r2SCAN+D3(BJ) run on TiNbI6 [C2/m] finished: density of states N(E) averaged over approximately E_F ± 0.4 eV = 0.919 states/eV per atom, spin polarization near the Fermi level = 34.99 %, maximum spin magnetic moment on a single atom = 0.878 Bohr magnetons
r²SCAN run on ScZr2Bi [Cmcm, No. 63] finished: volume = 24.4 Å³ per atom